Calculated properties

orthorhombic CrCu5 [Cmmm] / GGA-PBEsol (remark: doubtful: it relaxed to a cell whose proportions differ from the given one's by over 8%) / polycrystalline longitudinal elastic wave velocity vl 5.168 km s⁻¹ / isotropic aggregate VS 2.586 km s⁻¹ / Debye temperature derived from elastic moduli 379.3 K
Ca3Nb2O8 [C2/m] / HISS+SOC / calculated minimum vertical band gap 6.756 eV